Computed values

crystal, system, theory, remark, core-level In 3d binding-energy shift (relative to its element's mean in the defect-free film) [eV]
am-InGaZnO₄, "In atom (neighbours O at 2.01, 2.10 and 2.15 Å; H at 1.78 Å; nearest metal Ga at 3.17 Å; 1.78 Å from the defect) at an O vacancy holding two H (charge 0; as two H on metals; the missing O was bonded to 3 In and 1 Zn; nearest metals In at 2.1 Å, In at 2.3 Å, Zn at 2.3 Å, In at 2.4 Å and Zn at 2.9 Å)", r²SCAN ΔSCF, not checked against measurements; a learned potential made the glass; includes a lasting rearrangement of the glass, 0.13